Formula	Symmetry	System	Theory	Remark	Result	measured
Ta2W3Mo3	Pmm2	Nb substituting for Mo (next to 4 Mo, 2 Ta and 2 W), 1 in 12	r2SCAN+SOC	-	density of states within about 0.4 eV of the Fermi level 0.452 states/eV per atom	-
Au₂GaMn	Fm3̄m, cubic	-	DFT (r2SCAN)	-	density of states within about 0.4 eV of the Fermi level 0.347 states/eV per atom; spin polarisation near the Fermi level -21.17 %; largest spin moment on one atom 4.260 μB	-
Hf2TiNbN4	I-4m2	neutral N vacancy (next to 3 Hf, 1 Nb and 2 Ti), 32-atom cell	hybrid DFT (HSE06)	-	density of states within about 0.4 eV of the Fermi level 0.337 states/eV per atom	-
mitrofanovite Pt3Te4	R-3m	-	OFR2	-	density of states within about 0.4 eV of the Fermi level 0.334 states/eV per atom	-
BaAuZn2Ge	I4mm	neutral Zn vacancy, 25-atom cell	hybrid DFT (HSE06)	-	density of states within about 0.4 eV of the Fermi level 0.304 states/eV per atom	-
Co₂PdSc₃	P4/mmm, tetragonal	Al_{Co} defect, site fraction 1/8	hybrid DFT (HSE06)	-	density of states within about 0.4 eV of the Fermi level 0.401 states/eV per atom; spin polarisation near the Fermi level 24.22 %; largest spin moment on one atom 1.673 μB	-
Ca₄Ge₃Nb₄Sn	Amm2, orthorhombic	-	DFT (r2SCAN)	-	density of states within about 0.4 eV of the Fermi level 0.579 states/eV per atom; energy of mixing from CaNbGe and CaNbSn in the I4/mmm structure 10.32 meV/atom	-
Hf₂In₃Ti₄	C2/m, monoclinic	Hf_{In}× defect (next to 4 Hf, 2 In and 6 Ti), simulation box of 27 atoms	DFT (PBEsol)	-	density of states within about 0.4 eV of the Fermi level 1.072 states/eV per atom	-
Al₂AsIn₄N₅	Cm, monoclinic	V_{Al}× defect (4-fold site), simulation box of 36 atoms	r2SCAN+rVV10	-	density of states within about 0.4 eV of the Fermi level 0.159 states/eV per atom	-
FeNi₃	P6₃/mmc, hexagonal	-	DFT (PBEsol)	-	density of states within about 0.4 eV of the Fermi level 0.831 states/eV per atom; spin polarisation near the Fermi level -53.88 %; largest spin moment on one atom 2.821 μB	FeNi3 (phase not stated): ordered moment 2.91 μB (for Fe)
HfOZr	P2₁/c, monoclinic	Nb_{Zr} defect, site fraction 1/8	DFT (PBEsol)	-	density of states within about 0.4 eV of the Fermi level 0.396 states/eV per atom	-
rhombohedral Al₈Mn₅	-	Li_{Al} defect (next to 7 Al and 5 Mn), site fraction 1/16	HSE12	-	density of states within about 0.4 eV of the Fermi level 0.343 states/eV per atom; spin polarisation near the Fermi level -27.63 %; net spin moment of the cell 34.32 μB; largest spin moment on one atom 3.826 μB	-
TaSnSSe3	-	Bi substituting for Se (next to 1 Sn and 2 Ta) in a sheet, 16.7% Bi	DFT (PBEsol)	-	density of states within about 0.4 eV of the Fermi level 0.300 states/eV per atom	-
Ru2P3N	Pm	-	OFR2	-	density of states within about 0.4 eV of the Fermi level 0.181 states/eV per atom; energy of mixing from RuN2 and RuP2 in the Pnnm structure 139.9 meV/atom	-
Ti2Co4Al3	P-3m1	-	OFR2	-	density of states within about 0.4 eV of the Fermi level 0.552 states/eV per atom; spin polarisation near the Fermi level 25.68 %; largest spin moment on one atom 0.751 μB	-
Ge₂SbTe₄	P1̄, triclinic	-	OFR2	-	density of states within about 0.4 eV of the Fermi level 0.353 states/eV per atom	-
LaPdAg2In4	R-3m	neutral Pd vacancy, 32-atom cell	DFT (r2SCAN)	-	density of states within about 0.4 eV of the Fermi level 0.416 states/eV per atom	-
Nb3Ru4Al	P4/mmm	neutral Nb-on-Al antisite, 32-atom cell	hybrid DFT (HSE06)	-	density of states within about 0.4 eV of the Fermi level 0.527 states/eV per atom	-
AuBr₂Se₆	P1̄, triclinic	Se_{Br}× defect, simulation box of 27 atoms	r2SCAN+D3(BJ)	doubtful: the average over energy may be far from the value at the Fermi level itself, and can even change the other way	density of states within about 0.4 eV of the Fermi level 0.298 states/eV per atom	-
Co₅CuTi₆	Immm, orthorhombic	Zn_{Co} defect (site 2 of 3), site fraction 1/10	DFT (PBEsol)	doubtful: it relaxed to a cell whose proportions differ from the given one's by over 8%	density of states within about 0.4 eV of the Fermi level 1.116 states/eV per atom; spin polarisation near the Fermi level 11.34 %; net spin moment of the cell 5.118 μB; largest spin moment on one atom 0.794 μB	-
Mg₁₅Sb	P6̄m2, hexagonal	V_{Mg}× defect (site 2 of 5), simulation box of 48 atoms	hybrid DFT (HSE06)	-	density of states within about 0.4 eV of the Fermi level 0.348 states/eV per atom	-
Ti5Sn3	P63/mcm	Y substituting for Ti (15-fold site), 1 in 20	r2SCAN+SOC	-	density of states within about 0.4 eV of the Fermi level 0.818 states/eV per atom	-
Ba2IrPtGe	P4/nmm	-	hybrid DFT (HSE06)	-	density of states within about 0.4 eV of the Fermi level 0.307 states/eV per atom; shear modulus (Hill average) 21.65 GPa; Young's modulus (Hill average) 56.85 GPa; elastic constant C11 110.2 GPa; elastic constant C12 44.42 GPa; elastic constant C13 27.48 GPa	-
PdPt₅Se₁₂	C2/m, monoclinic	Br_{Se} defect (site 4 of 4), site fraction 1/24	rVV10	-	density of states within about 0.4 eV of the Fermi level 0.282 states/eV per atom	-
KMo6S8	R-3	P substituting for S (3-fold site), 1 in 16	SOGGA	-	density of states within about 0.4 eV of the Fermi level 0.567 states/eV per atom	-
C₄SiTi₂W	Pm, monoclinic	Siᵢ× defect, simulation box of 32 atoms	DFT (PBEsol)	-	density of states within about 0.4 eV of the Fermi level 0.392 states/eV per atom	-
MoN	P6₃/mmc, hexagonal	Lu_{Mo} defect (site 1 of 2), site fraction 1/16	optB86b-vdW	-	density of states within about 0.4 eV of the Fermi level 0.414 states/eV per atom	-
AuPb₃	I4̄2m, tetragonal	Si_{Pb} defect (2-fold site), 8.33% Si doping	DFT (PBEsol)	-	density of states within about 0.4 eV of the Fermi level 0.456 states/eV per atom	-
InMgPd₁₄	P4/mmm, tetragonal	V_{Pd}× defect (site 1 of 5), simulation box of 32 atoms	DFT (PBEsol)	-	density of states within about 0.4 eV of the Fermi level 1.126 states/eV per atom	-
MoNi₃	P6₃/mmc, hexagonal	-	MS-PBEl	-	density of states within about 0.4 eV of the Fermi level 1.027 states/eV per atom	-
rhombohedral CuLaO₃	-	In_{Cu} defect, site fraction 1/8	DFT (PBEsol)	-	density of states within about 0.4 eV of the Fermi level 0.276 states/eV per atom	-
B2 SbU	-	Bi_{Sb} defect, site fraction 1/16	DFT (r2SCAN)	-	density of states within about 0.4 eV of the Fermi level 1.088 states/eV per atom; spin polarisation near the Fermi level 77.18 %; net spin moment of the cell 48.35 μB; largest spin moment on one atom 2.730 μB	-